DFT results

We ran r2SCAN on a (10-10) surface slab of Sn₂Ir₂Mg (thickness ≈ 12 Å, indices referred to the ordered cell, Ru substituted for the outermost Ir) and found that its density of states within about 0.2 eV of the Fermi energy is 0.519 states/eV per atom.

When a (110) surface slab of Zr₂ScMg (t ≈ 9 Å, outermost Mg atoms replaced with Li) is calculated with vdW-DF2, the density of states within about 0.2 eV of the Fermi energy is 1.428 states/eV per atom.